Task: estimate the rMS-RPBEl result for TaPtNi2 (I4/mmm).
Answer: heat of formation -0.50 eV/atom